First-principles data

When Pt at the Si position in 4H-silicon carbide (lattice site of multiplicity 2 and Wyckoff letter b, bonded to 4 C, bond lengths averaging 1.89 Å) is calculated with HSE06 hybrid DFT (remark: spin-orbit coupling matters here, and is left out; less sure for a partly filled d or f shell; the host's gap may be too narrow), the (2+/1+) thermodynamic transition level above the valence band edge is 0.62 eV, the (2+/1+) thermodynamic transition level below the conduction band edge is 2.52 eV, the (1+/0) thermodynamic transition level above the valence band edge is 1.15 eV, the (1+/0) thermodynamic transition level below the conduction band edge is 1.99 eV, the (0/1-) thermodynamic transition level above the valence band edge is 1.68 eV and the (0/1-) thermodynamic transition level below the conduction band edge is 1.46 eV.

When La at the B position in cubic boron nitride (BN) (space group F-43m) is calculated with r²SCAN with HSE06 band edges (remark: not converged with the cell's size; less sure for a partly filled d or f shell; the host's gap may be too narrow), the (1+/0) thermodynamic transition level above the valence band edge is 1.23 eV and the (1+/0) thermodynamic transition level below the conduction band edge is 4.56 eV.

We ran HSE06 hybrid DFT on Se at the N position in β-silicon nitride (3-coordinate N site, mean N–Si bond length 1.73 Å, spin-only moments 0 μB (charge +1) and 1 μB (charge 0), charge +1 in a higher-lying local minimum) (remark: one charge is never the lowest (negative U)) and found that its (1+/0) thermodynamic transition level above the valence band edge is 3.91 eV and its (1+/0) thermodynamic transition level below the conduction band edge is 1.85 eV.

We ran r²SCAN with HSE06 band edges on As on Al's site in ScAl7N8 (space group Cm) (an ordered alloy, on the 2a site with 4 N neighbours at a mean 1.91 Å) (remark: a charge may not be stable; an unsure finite-size correction; the host's gap may be too narrow) and found that its (2-/3-) thermodynamic transition level above the valence band edge is 5.24 eV, its (2-/3-) thermodynamic transition level below the conduction band edge is 0.10 eV, its (3-/4-) thermodynamic transition level above the valence band edge is 5.26 eV and its (3-/4-) thermodynamic transition level below the conduction band edge is 0.08 eV.

When interstitial O in a-InGaZnO4 cooled at a rate of 270 K ps⁻¹ (at a site where it rests at charge 0 as a peroxide ion, with O bonded to Ga at 1.90 Å, Ga at 2.04 Å, and O bonded to In at 2.31 Å, Zn at 2.31 Å, In at 2.63 Å) is calculated with r2SCAN meta-GGA (remark: a learned potential made the glass; not checked against measurements, and a related check on crystals missed; one site in one model), the (0/2-) thermodynamic transition level above the valence band edge is 0.58 eV.

When Si at the S position in wurtzite cadmium sulphide (space group P63mc) is calculated with r²SCAN+rVV10 with HSE06 band edges (remark: a charge may not be stable), the (2+/1+) thermodynamic transition level above the valence band edge is 1.00 eV, the (2+/1+) thermodynamic transition level below the conduction band edge is 1.23 eV, the (1+/0) thermodynamic transition level above the valence band edge is 1.01 eV and the (1+/0) thermodynamic transition level below the conduction band edge is 1.22 eV.

We ran DD-RSH-CAM on Ba at the In position in cubic indium(III) oxide (substitutional site 8a, coordination number 6 with O ligands, mean bond length at the site 2.18 Å) (remark: a lower state may be missing; the host's gap may be too wide; this method missed its lab check) and found that its (3+/1+) thermodynamic transition level above the valence band edge is 1.38 eV and its (3+/1+) thermodynamic transition level below the conduction band edge is 2.30 eV.

We ran HISS on S on O's site in monoclinic ZrO2 (space group P21/c) (on the O site with 3 Zr neighbours at a mean 2.09 Å, net spin 0 μB at charge +6 and 1 μB at charge +5, in a metastable form at charge +5) (remark: it has rearranged away from the named sites; one charge is never the lowest (negative U); an unsure charge correction; this method missed its lab check) and found that its (6+/5+) thermodynamic transition level above the valence band edge is 4.73 eV and its (6+/5+) thermodynamic transition level below the conduction band edge is 1.41 eV.